DFT results

HSE06 with spin-orbit coupling where it matters predicts that TaAl6Sr6LiO18 in R-3, no. 148 (carriers: electrons) has a CBM effective mass of 0.48 m₀.

r²SCAN, without spin-orbit coupling, over all directions gives AlZn2PN4 in Pmn2_1, no. 31 a CBM effective mass of 0.35 m₀.

HSE06 with spin-orbit coupling where it matters, over all directions predicts that In2Te3 (diindium tritelluride) in Cm, no. 8 (carriers: both) has a CBM effective mass of 0.38 m₀. Measurements on In2Te3 (α, cubic, F-43m) find an electron mass of 0.7 m_e.

HSE06 with spin-orbit coupling where it matters, over all directions predicts that BeSnP2 in I-42d has a CBM effective mass of 0.35 m₀.

HSE06 with spin-orbit coupling where it matters, over all directions predicts that Li2SiAs2 in Fdd2, no. 43 (carriers: both) has a CBM effective mass of 0.50 m₀.

HSE06 with spin-orbit coupling where it matters, over all directions gives Ga2Al7As9 in P63cm (carriers: electrons) a CBM effective mass of 0.34 m₀.

r²SCAN, without spin-orbit coupling predicts that Zn2GaGeI3 in Pmm2 has a CBM effective mass of 0.21 m₀.

HSE06 with spin-orbit coupling where it matters predicts that MgGa2O4 (magnesium gallium oxide) in P2_13, no. 198 has a CBM effective mass of 0.30 m₀.

r²SCAN+rVV10, without spin-orbit coupling predicts that Zn3AsI3 in Pmm2, no. 25 has a CBM effective mass of 0.20 m₀.

r²SCAN, without spin-orbit coupling, over all directions gives Ca2As2O7 (dicalcium diarsenate) in Imma, no. 74 a CBM effective mass of 0.35 m₀.

r²SCAN, without spin-orbit coupling, over all directions gives NH4AlGeO4 in Cc, no. 9 a CBM effective mass of 0.46 m₀.

HSE06 with spin-orbit coupling where it matters, over all directions predicts that ScSbSe3 in I4/m, no. 87 (carriers: electrons) has a CBM effective mass of 0.54 m₀.